According to r²SCAN+rVV10, a shorted capacitor of wurtzite Al0.86Sc0.14N (0001) between Nb-ended NbN(111) electrodes (8 cation planes thick, ordered alloy with zigzag chains of the rarer cation, rock-salt NbN strained to fit the film, abrupt single-domain model, at the interface that the polarization points toward) (remark: not checked against measurements) has an areal density of contacts from the film's Sc to the electrode's Nb of 4.9 per nm², a shortest length of contacts from the film's Sc to the electrode's Nb of 2.86 Å and a mean length of contacts from the film's Sc to the electrode's Nb of 3.34 Å.